Calculations on monoclinic Mo₃S₅Se (Cm) with rVV10 (remark: without LO-TO splitting) yield a highest-frequency Γ mode without LO–TO splitting of 427 1/cm.
With r2SCAN+SOC, we obtain for Mn8CN (Fm-3m) a density of electronic states g(E) within roughly 0.2 eV on either side of the Fermi level of 0.827 states/eV per atom, a highest spin moment of any atom of 3.968 Bohr magnetons and a maximum magnitude of the site-projected orbital moment of 0.002 Bohr magnetons.
With r2SCAN0, we obtain for chalcostibite CuSbS₂ ((001) biaxial strain, ε = -1.5%) a calculated band-gap energy of 2.51 eV. Experiment gives unstrained CuSbS2 (Pnma) a band gap of 1.5 eV.
With r2SCAN+D3(BJ), we obtain for monoclinic Sb₈Te₁₁S (Pm) a formation energy per atom of -0.12 eV atom⁻¹.
Calculations on monoclinic Al₅P₃As₂ (Cm) with PBEsol yield a V/N of 21.4 A^3/atom.
With r2SCAN, we obtain for monoclinic InAl₂GaO₆ (Cm) a me* of 0.32 m0.
With r2SCAN, we obtain for monoclinic Mg₂V₂O₇ (C2/m) (remark: doubtful) a me* of 2.30 m0.
Calculations on tetragonal Pd₄S (P4̄2₁c) (+2.4% strain applied along the [100] axis) with r2SCAN yield a length of lattice vector c of 5.556 Å, a crystal density of 10.13 g/cm3, an average nearest-neighbor distance ⟨dNN⟩ of 2.360 Å, a minimum first-shell distance around S of 2.348 Å, a distance from sulfur to the furthest atom in its first coordination sphere of 2.496 Å and an avg. transverse strain εT of -0.826 %. As measured, unstrained Pd4S (P-421c) has a density of 10.27 g/cm³ (single crystal, 298 K). As measured, unstrained Pd4S (tetragonal, Pd4Se type, P-421c) has a = 5.115, c = 5.59 Å.
Calculations on orthorhombic Nb₃RuCN₂ (Immm) with PBEsol yield a formation energy per atom of -0.71 eV atom⁻¹.
With HSE06, we obtain for rhombohedral KLu₂FeO₆ (R3̄) a formation energy per atom of -2.29 eV atom⁻¹.
With PBEsol, we obtain for tetragonal NaMgAsO₄ (I4̄) a stiffness matrix element C33 of 51.97 GPa, a stiffness matrix element C44 of 20.20 GPa, a ν (Hill average) of 0.324, a longitudinal wave velocity of the polycrystalline aggregate of 4.900 km s⁻¹, a polycrystalline transverse sound velocity of 2.500 km s⁻¹ and a ΘD (elastic) of 336.1 K.
With LAK, we obtain for RbMgBiBr6 (P312) a formation energy per atom of -1.54 eV atom⁻¹.